Computed values

Q: What does r2SCAN+rVV10 give for H2S adsorbed on single-layer WSe2 without a substrate (associative (non-dissociative) adsorption at 0.66 nm⁻²)?
A: The shortest nonbonded S···Se distance between adsorbate S and surface Se is 3.58 angstrom and the largest change in sulfur-hydrogen bond length on adsorption is 0.002 angstrom.